Calculated properties

N diffusion along the Σ7 (321)[-111] symmetric tilt grain boundary in bcc Ta by GGA-PBEsol (remark: the same calculation in r2SCAN missed its lab check) => excess energy of N on a substitutional site over the most favorable N configuration there 1.36 eV, energy of N in the interstitial position above its ground-state configuration there 0.00 eV
N diffusion along the coincidence interface of Cu(111) with Ta-terminated trigonal Ta2N(0001), 13:9 coincidence cell, rotation angle 13.9°, Ta₂N strained by -1.2% and -1.2% by GGA-PBEsol (remark: the same calculation in r2SCAN missed its lab check; an idealized interface) => excess energy of N on a substitutional site over the most favorable N configuration there 0.39 eV